Computed values

At the WC level, Ni₂AuAgPb₄ intermetallic in P2/m shows a volume of 21.4 Å^3/atom. According to DFT (PBEsol), TaAgCu intermetallic in P4/nmm (-0.5% uniaxial strain along [100]) has a volume of 15.3 Å^3/atom.